{"compound": "the gas-phase ion-pair formation e⁻ + ZrCpH → ZrCp⁺ + H⁻ + e⁻", "method": "B2GP-PLYP-D3(BJ)//ωB97X-D3(BJ)", "remark": "not checked against measurements", "thermochemical threshold energy at 0 K [eV]": 8.06}
{"compound": "gas-phase electron–B2Br4 collision process yielding the BBr2BBr⁺ fragment ion, a neutral Br atom and 2 free electrons", "system": "parent molecule: diboron tetrabromide", "method": "ωB97M-V//ωB97X-D3(BJ)", "remark": "not checked against measurements", "thermochemical threshold energy at 0 K [eV]": 11.27}